DFT results

r²SCAN predicts that Cs3K4I [R-3m] has a volume per atom of 92.5 A^3/atom.

r²SCAN gives Be$_{2}$VO$_{3}$F$_{3}$ [C2] a volume per atom of 14.4 A^3/atom.